* zirconium monotelluride (ZrTe) in P-6m2, hexagonal, vanadium-on-zirconium substitution, 1 of 18 replaced: DFT (r2SCAN) (remark: doubtful) substitution energy 2.1 eV
* Mg2TaN3 in C2/m, monoclinic, tin-on-tantalum substitution (SnTa), 1 of 6 replaced: hybrid DFT (HSE06) (remark: doubtful: it includes the strain energy of another functional's geometry) substitution energy 6.5 eV
* cadmium oxide (CdO) in P3m1, trigonal, indium-on-cadmium substitution (InCd) (site 2 of 6), 1 of 24 replaced: hybrid DFT (HSE06) (remark: doubtful: it includes the strain energy of another functional's geometry) substitution energy -1.1 eV
* LaZn5Ga2 in Immm, orthorhombic, tin-on-gallium substitution (SnGa), 1 of 8 replaced: hybrid DFT (HSE06) substitution energy 0.5 eV
* Ca2PdCuP2 in P-6m2, hexagonal, magnesium-on-calcium substitution (MgCa), 1 of 18 replaced: mBEEF (remark: doubtful: it includes the strain energy of another functional's geometry) substitution energy 1.7 eV
* β-zirconium monosilicide in Cmcm, orthorhombic, aluminum-on-silicon substitution (AlSi), 1 of 12 replaced: DFT (r2SCAN) substitution energy 0.6 eV
* In3Ga2Al3As8 in Cm, Sn substituting for Ga (site 1 of 2), 1 in 6: hybrid DFT (HSE06) (remark: doubtful) substitution energy 1.5 eV
* Hf4InN3 in P63/mmc, O substituting for N (site 2 of 2), 1 in 18: SevenNet-l3i5 (machine-learned potential) substitution energy -1.1 eV
* monoclinic Y2O3 in C2/m, Ba substituting for Y (site 2 of 3), 1 in 12: r²SCAN+rVV10 (remark: doubtful: it includes the strain energy of another functional's geometry) substitution energy 5.5 eV
* ZrNiAl in P-62m, hexagonal, scandium-on-zirconium substitution (ScZr), 1 of 9 replaced: DFT-PBEsol substitution energy 0.0 eV
* Ti5Al2N3 in R-3m, rhombohedral, hafnium-on-titanium substitution (HfTi) (site 2 of 3), 1 of 20 replaced: r²SCAN+rVV10 substitution energy 0.5 eV
* bismuth orthosilicate (Bi4Si3O12) in I-43d, cubic, palladium-on-silicon substitution (PdSi), 1 of 6 replaced: hybrid DFT (HSE06) (remark: doubtful: it includes the strain energy of another functional's geometry) substitution energy 11.0 eV
* Y4ZrSi3 in P-31m, Hf substituting for Zr, 1 in 4: rVV10 (remark: doubtful: it includes the strain energy of another functional's geometry) substitution energy 0.2 eV
* CaPd6Bi in P4/mmm, tetragonal, scandium-on-calcium substitution (ScCa), 1 of 4 replaced: DFT-PBEsol substitution energy -1.5 eV
* SrCaH2B5O10Cl in P1, triclinic, aluminum-on-boron substitution (AlB) (site 5 of 5), 1 of 10 replaced: DFT-PBEsol substitution energy 0.2 eV
* hexagonal close-packed ruthenium, zinc on a lattice site (ZnRu), 1 of 36 replaced: PET-MAD-S 1.6 (machine-learned potential) substitution energy -0.1 eV